First-principles data

Calculations on Al2GaIn4P7 in R3m, No. 160 with SevenNet-0+D3(BJ) (machine-learned potential) yield an enthalpy of formation of -0.3 eV atom⁻¹.
With DFT (LDA), we obtain for TaPbO3 in Pm-3m, No. 221 an enthalpy of formation of -2.4 eV atom⁻¹.
With PW91, we obtain for MoHfSe4 in P-4m2, No. 115 (remark: doubtful: it includes the strain energy of another functional's geometry) an enthalpy of formation of -0.5 eV atom⁻¹.
With DFT (PBE), we obtain for AgKO in I4/mmm, No. 139 an enthalpy of formation of -0.8 eV atom⁻¹.
With DFT (PBEsol), we obtain for SnCuAu2 in P-6m2, No. 187 an enthalpy of formation of 0.0 eV atom⁻¹.
With SevenNet-0 (machine-learned potential), we obtain for NiAgAsCl in R3m, No. 160 (remark: doubtful: it relaxed to a cell whose proportions differ from the given one's by over 8%) an enthalpy of formation of -0.2 eV atom⁻¹.
With DFT (r2SCAN), we obtain for NiPd2TiSi4 in Pm, No. 6 (remark: doubtful: it includes the strain energy of another functional's geometry) an enthalpy of formation of -0.4 eV atom⁻¹.
Calculations on WTaCN in P-6, No. 174 with SCAN (remark: doubtful: it includes the strain energy of another functional's geometry) yield an enthalpy of formation of -0.4 eV atom⁻¹.
With PET-OMAD-S (machine-learned potential), we obtain for SnPbCs2I6 in P4/m, No. 83 an enthalpy of formation of -1.1 eV atom⁻¹.
Calculations on Co2SSe in P4mm with SevenNet-l3i5 (machine-learned potential) (remark: doubtful: it includes the strain energy of another functional's geometry) yield an enthalpy of formation of -0.4 eV atom⁻¹.
With revTPSS, we obtain for RuPd in Pm-3m (remark: doubtful: it includes the strain energy of another functional's geometry) an enthalpy of formation of 0.5 eV atom⁻¹.
Calculations on Ga2AlP2As in Imm2, No. 44 with PET-MAD-S 1.6 (machine-learned potential) yield an enthalpy of formation of -0.6 eV atom⁻¹.